First-principles data

PET-MAD-S 1.6 (machine-learned potential) predicts that LaP$_{2}$Pt$_{2}$Sr (space group #164) has a minimum optical phonon frequency ω$_{min}$ at the Γ point (imaginary modes negative) of 58.49 cm⁻¹.

DFT-r2SCAN predicts that CsRbSrS2O8 (space group R3m) (on the lattice of CsRbSrSe2O8) has a minimum optical phonon frequency ω$_{min}$ at the Γ point (imaginary modes negative) of -51.97 cm⁻¹, an orientationally averaged electronic relative permittivity ε$_{r}$,∞ of 2.427, a long-wavelength refractive index n$_{∞}$ averaged over polarisation directions of 1.558 and a birefringence (n$_{e}$ − n$_{o}$) of -0.017.

DFT (LDA) predicts that HfSSe$_{5}$V$_{2}$ (space group #156) (remark: doubtful: it includes the strain energy of another functional's geometry) has a ΔE$_{f}$ of -0.9 eV atom⁻¹.

DFT-r2SCAN gives C$_{2}$O$_{2}$Rb (space group #12) (remark: doubtful: it relaxed to a cell whose proportions differ from the given one's by over 8%) an atomic volume of 16 Å³ per atom.

DFT-PBEsol predicts that ScInPbCl6 (space group P312) (on the lattice of ScInPbBr6) has a theoretical electronic band gap of 3.3 eV.

DFT-PBEsol predicts that AsMg$_{2}$Na$_{2}$Sb (space group #99) has an atomic volume of 25 Å³ per atom.

DFT-r2SCAN predicts that AsCs$_{4}$PRb$_{2}$ (space group #187) has a crystal density of 3.710 g/cm3, an average nearest-neighbor distance ⟨d$_{NN}$⟩ of 3.628 Å, a lattice parameter a of 6.073 Å, a lattice parameter c of 11.33 Å and an average Rb-site bond length (3 nearest neighbors) of 3.506 Å.

DFT (LDA) predicts that Au$_{5}$Ta (space group #12) (P = 12 GPa) has an atomic volume of 16 Å³ per atom.

DFT-PBEsol predicts that Ba2CaSbBr2Cl (space group P4/mmm) has a bulk elastic modulus of 27 GPa.

r²SCAN+D3(BJ)-ATM predicts that P$_{2}$TaV (space group #44) (constrained to the VMoP$_{2}$ lattice) has a N(E) within ~0.2 eV of E$_{F}$ of 0.194 states/eV per atom, a mean magnitude of the group velocity on the Fermi surface of 2.860 10⁵ m/s, a direction-averaged ω$_{p}$ of 1.749 eV and a mean ρ$_{0}$ × λ over crystal directions of 73.33 10⁻¹⁶ Ω m².

MACE-MPA-0 (machine-learned potential) predicts that kesterite-type Cu$_{2}$GeTe$_{4}$Zn (under biaxial strain of -1.5% in the (001) plane) has a minimum optical phonon frequency ω$_{min}$ at the Γ point (imaginary modes negative) of 52.36 cm⁻¹.

AM05 predicts that Co$_{2}$Ge$_{2}$Ni (space group #160) (P = 4 GPa) has a theoretical electronic band gap of 0.0 eV.